Crystal; System; Method; Remark; Initial-state chemical shift of the O 1s binding energy from its mean in the defect-free film [eV]; Initial-state O 1s core-level shift (CLS) from the same atom's binding energy in the pristine structure [eV]
amorphous phase of InGaZnO4 (270 K/ps quench); "O atom (bonded to 1 In and 2 Ga; 3.48 Å from the defect) at interstitial H (charge +1; as a hydroxyl; nearest metals In at 2.7 Å, Zn at 2.8 Å, In at 2.8 Å, In at 3.1 Å and In at 3.1 Å)"; DFT-r2SCAN; "not checked against measurements; a learned potential made the glass; includes a lasting rearrangement of the glass; without the cell's charged background, about 0.2 eV higher per unit of positive charge; with the core hole its sign may differ"; 0.50; 0.07